{"compound": "adsorbed MoI4 on silicon-terminated MoSi2(10-11) (hexagonal polymorph)", "method": "detailed balance with unit sticking on r²SCAN+rVV10//rev-vdW-DF2", "remark": "the same calculation in rev-vdW-DF2 missed its lab check on binding energies; the surface itself rearranges", "log₁₀ of the desorption rate coefficient in s⁻¹ at 200 °C": -19.0, "log₁₀ of the desorption rate coefficient in s⁻¹ at 300 °C": -12.4, "log₁₀ of the desorption rate coefficient in s⁻¹ at 400 °C": -7.8}
{"compound": "reaction WOCl4(g) → WCl4(g) + O(g)", "method": "r²SCAN-D4//ωB97X-D3(BJ)", "remark": "not checked against measurements", "bond strength (BDE, 0 K) [eV]": 6.37}
{"compound": "CH2 adsorbed on hydroxylated α-Al2O3(0001), with 15.3 bridging OH per nm²", "system": "coverage 0.73 per nm², intact", "method": "rev-vdW-DF2//r²SCAN+rVV10", "remark": "not checked against measurements; at best metastable, as a reacted form is lower in r2SCAN+rVV10", "adsorption energy (negative if bound) [eV]": -1.70}
{"compound": "the aqueous conversion of [Mn(C6H5O7)(H2O)4]⁻ (octahedral, sextet, ligand bound by 2 carboxyl O, protonated at alcohol O) to [Mn(C6H5O7)(H2O)3]⁻ (octahedral, sextet, ligand bound by 1 alcohol OH and 2 carboxyl O, protonated at coordinated alcohol O)", "system": "balanced by liquid water; ligand, in any protonation state: citrate", "method": "ωB97M-V/SMD//B3LYP-D4 with 12 explicit outer waters and a learned potential's vibrations", "remark": "not checked against measurements; unsure by about 10 kJ/mol", "standard Gibbs free energy change at 25 °C [kJ mol⁻¹]": 9.0}